At the r2SCAN level, copper niobium selenide (CuNb3Se6) (P63/mcm) shows a plasma frequency ωp of 2.46 eV, a vF,rms of 2.71 ×10⁵ m/s, a ρλ of 22.7 ×10⁻¹⁶ Ω m², a ħω_p,min of 1.26 eV, a maximum Drude plasma frequency of 2.88 eV and a ρλ product along the best axis of 16.6 ×10⁻¹⁶ Ω m². According to r2SCAN, primitive tetragonal HoRh4B4 has a plasma frequency ωp of 3.80 eV, a vF,rms of 3.68 ×10⁵ m/s, a ρλ of 13.6 ×10⁻¹⁶ Ω m², a ħω_p,min of 3.26 eV, a maximum Drude plasma frequency of 4.04 eV and a ρλ product along the best axis of 12.5 ×10⁻¹⁶ Ω m². According to r2SCAN, strontium palladium zinc germanide (Sr2Pd4ZnGe3) (P-4m2) has a plasma frequency ωp of 4.65 eV, a vF,rms of 5.64 ×10⁵ m/s, a ρλ of 13.8 ×10⁻¹⁶ Ω m², a ħω_p,min of 3.73 eV, a maximum Drude plasma frequency of 5.05 eV and a ρλ product along the best axis of 11.4 ×10⁻¹⁶ Ω m². At the r2SCAN level, ZnGe2As3 (Cc) shows a plasma frequency ωp of 2.62 eV, a vF,rms of 4.35 ×10⁵ m/s, a ρλ of 33.3 ×10⁻¹⁶ Ω m², a ħω_p,min of 1.74 eV, a maximum Drude plasma frequency of 3.50 eV and a ρλ product along the best axis of 20.1 ×10⁻¹⁶ Ω m². According to r2SCAN, the Zr-Ta-Zn compound Zr6TaZn5 (Immm) has a plasma frequency ωp of 2.58 eV, a vF,rms of 2.22 ×10⁵ m/s, a ρλ of 17.4 ×10⁻¹⁶ Ω m², a ħω_p,min of 2.50 eV, a maximum Drude plasma frequency of 2.62 eV and a ρλ product along the best axis of 16.6 ×10⁻¹⁶ Ω m². At the r2SCAN level, cerium copper silicide (CeCu2Si2) (I4/mmm) shows a plasma frequency ωp of 2.58 eV, a vF,rms of 3.08 ×10⁵ m/s, a ρλ of 25.2 ×10⁻¹⁶ Ω m², a ħω_p,min of 2.39 eV, a maximum Drude plasma frequency of 2.67 eV and a ρλ product along the best axis of 23.6 ×10⁻¹⁶ Ω m². At the r2SCAN level, praseodymium cobalt germanide (Pr2Co3Ge5) (Ibam) shows a plasma frequency ωp of 2.52 eV, a vF,rms of 2.77 ×10⁵ m/s, a ρλ of 24.0 ×10⁻¹⁶ Ω m², a ħω_p,min of 2.43 eV, a maximum Drude plasma frequency of 2.64 eV and a ρλ product along the best axis of 23.0 ×10⁻¹⁶ Ω m². At the r2SCAN level, copper nickel chromium selenide (CuNiCr4Se8) (F-43m) shows a plasma frequency ωp of 1.38 eV, a vF,rms of 1.80 ×10⁵ m/s, a ρλ of 66.0 ×10⁻¹⁶ Ω m² and a spin polarisation of the current of -59 %. According to r2SCAN, the Pd-Cu-In compound Pd2CuIn (Pmmn) has a plasma frequency ωp of 6.94 eV, a vF,rms of 9.86 ×10⁵ m/s, a ρλ of 10.3 ×10⁻¹⁶ Ω m², a ħω_p,min of 5.71 eV, a maximum Drude plasma frequency of 7.58 eV and a ρλ product along the best axis of 8.52 ×10⁻¹⁶ Ω m². According to r2SCAN, the La-Co-Al compound LaCoAl (P21/c) has a plasma frequency ωp of 2.17 eV, a vF,rms of 2.50 ×10⁵ m/s, a ρλ of 28.4 ×10⁻¹⁶ Ω m², a ħω_p,min of 1.91 eV, a maximum Drude plasma frequency of 2.40 eV and a ρλ product along the best axis of 23.1 ×10⁻¹⁶ Ω m². At the r2SCAN level, strontium silicide (Sr5Si7) (P-62m) shows a plasma frequency ωp of 2.42 eV, a vF,rms of 5.13 ×10⁵ m/s, a ρλ of 44.6 ×10⁻¹⁶ Ω m², a ħω_p,min of 0.81 eV, a maximum Drude plasma frequency of 4.02 eV and a ρλ product along the best axis of 16.5 ×10⁻¹⁶ Ω m². At the r2SCAN level, La4PdC (C2/c) shows a plasma frequency ωp of 1.81 eV, a vF,rms of 2.05 ×10⁵ m/s, a ρλ of 33.2 ×10⁻¹⁶ Ω m², a ħω_p,min of 1.66 eV, a maximum Drude plasma frequency of 1.99 eV and a ρλ product along the best axis of 28.7 ×10⁻¹⁶ Ω m². According to r2SCAN, Y3Sc4Se8 (C2/m) has a plasma frequency ωp of 3.89 eV, a vF,rms of 5.39 ×10⁵ m/s, a ρλ of 18.9 ×10⁻¹⁶ Ω m², a ħω_p,min of 3.83 eV, a maximum Drude plasma frequency of 3.94 eV and a ρλ product along the best axis of 18.4 ×10⁻¹⁶ Ω m². According to r2SCAN, the La-Ru-Ga compound LaRuGa (Pnma) has a plasma frequency ωp of 3.06 eV, a vF,rms of 3.40 ×10⁵ m/s, a ρλ of 19.5 ×10⁻¹⁶ Ω m², a ħω_p,min of 2.85 eV, a maximum Drude plasma frequency of 3.37 eV and a ρλ product along the best axis of 16.0 ×10⁻¹⁶ Ω m². At the r2SCAN level, the Ca-Pt-Zn compound Ca3Pt4Zn7 (C2/m) shows a plasma frequency ωp of 3.94 eV, a vF,rms of 5.27 ×10⁵ m/s, a ρλ of 18.3 ×10⁻¹⁶ Ω m², a ħω_p,min of 3.14 eV, a maximum Drude plasma frequency of 4.95 eV and a ρλ product along the best axis of 12.4 ×10⁻¹⁶ Ω m². According to r2SCAN, the Ca-Ru-Sn compound CaRuSn (P4/nmm) has a plasma frequency ωp of 2.08 eV, a vF,rms of 3.61 ×10⁵ m/s, a ρλ of 44.0 ×10⁻¹⁶ Ω m², a ħω_p,min of 1.24 eV, a maximum Drude plasma frequency of 2.39 eV and a ρλ product along the best axis of 34.4 ×10⁻¹⁶ Ω m².